cubic CaMgYZn in F-43m
functional: OFR2
density of states within about 0.4 eV of the Fermi level: 0.710 states/eV per atom

rhombohedral Sb2Te3 in R-3m, Y substituting for Sb, 1 in 14
functional: LDA
remark: doubtful: it includes the strain energy of another functional's geometry
substitution energy: -2.95 eV

rhombohedral MgPb3SnS5 in R3m, (11-20) face, 4.0 Å slab
functional: BLYP
ionization energy: 4.49 eV

rhombohedral Y2NiZnO6 in R-3, aluminum dopant on a zinc site, substitution level 1/4
functional: optPBE-vdW
net spin moment of the cell: 1 μB
largest spin moment on one atom: 0.255 μB

A15 Mo3Sn in Pm-3n, aluminum dopant on a molybdenum site, substitution level 1/24
functional: rev-vdW-DF2
remark: doubtful: it includes the strain energy of another functional's geometry
substitution energy: 0.38 eV

TaIr in Pmma, Co substituting for Ir (site 2 of 2), 1 in 12
functional: r2SCAN
density of states within about 0.4 eV of the Fermi level: 0.754 states/eV per atom

orthorhombic ZrNiSi in Pnma
functional: PET-OMat-S (machine-learned potential)
volume: 15.0 Å³/atom

KTlCdSnTe4 in I222, (001) surface, 12.7 Å film
functional: HSEsol
electron affinity: 4.10 eV

tetragonal ScAuAg in I4mm, (110) face, 7.4 Å slab
functional: PBEsol
density of states within about 0.2 eV of the Fermi level: 0.719 states/eV per atom

rhombohedral MnIn2SnO6 in R-3, neutral tin-on-indium antisite defect, supercell size: 30 atoms
functional: PBEsol
remark: not the ground state
density of states within about 0.4 eV of the Fermi level: 0.076 states/eV per atom
spin polarisation near the Fermi level: 15.29 %
net spin moment of the cell: 14.86 μB
largest spin moment on one atom: 4.214 μB

monoclinic ordered W0.5Mo0.5S1.5Se0.5 in Cm, neutral selenium-on-sulfur antisite defect (site 2 of 3), supercell size: 36 atoms
functional: DSH
computed widest gap near the Fermi level: 1.398 eV
computed gap between filled and empty levels: 1.398 eV

tetragonal Ba2CuSi2O7 in P-421m, antimony dopant on a silicon site, substitution level 1/8
functional: HSE06
substitution energy: 6.93 eV